Simulation summary

Compound; Symmetry; System; Theory; E_vac − E_VBM [eV]
trigonal AsGa₄NP₂; P3m1; (112̄0) facet, film 7.4 angstroms in thickness; LDA; 5.34
tetragonal Cd₂OTe; I4̄2d; (110) facet, film 4.1 angstroms in thickness; r2SCAN+rVV10; 5.92
rhombohedral CsS₂Tb; R3̄m; (112̄0) facet, film 8.1 angstroms in thickness; HSE06; 4.75
KScO2; P63/mmc; (11-20) surface, 4.8 Å film; PBEsol; 3.39
orthorhombic ordered Cs₀.₅Li₀.₅CuBr₂; I222; (100) facet, film 9.8 angstroms in thickness; HSE06; 6.56
monoclinic AuCsSSe₂; C2/c; (001) facet, film 10.6 angstroms in thickness; LDA; 5.05
tetragonal CSn₂Y₄; I4/mmm; (100) facet, film 4.7 angstroms in thickness; PBEsol; 3.04
tetragonal Ag₂AsNaO₄; I4̄2m; (100) facet, film 4.9 angstroms in thickness; HSE06; 5.80
LaCoO3; Pnma; (100) surface, 10.6 Å film; HSE06; 6.39
orthorhombic BaMg₂S₃; Immm; (010) facet, film 12.9 angstroms in thickness; GAM; 4.72
tetragonal ordered Cd₀.₄Hg₀.₄Zn₀.₂Se; I4̄m2; (100) facet, film 8.5 angstroms in thickness; HISS; 6.24
tetragonal In₂MgPo₄; I4̄2m; (101) facet, film 17.1 angstroms in thickness; r2SCAN; 5.13
rhombohedral AsGa₂In₂N₃; R3m; (112̄0) facet, film 3.5 angstroms in thickness; r2SCAN; 5.65
tetragonal FNdS; P4/nmm; (100) facet, film 3.9 angstroms in thickness; HSE12; 7.36
rhombohedral HfSe₂; R3̄m; two-dimensional crystal, 1 ML; HSE12; 6.29
rhombohedral BiCa₂Sb; R3m; (112̄0) facet, film 4.9 angstroms in thickness; r2SCAN; 3.96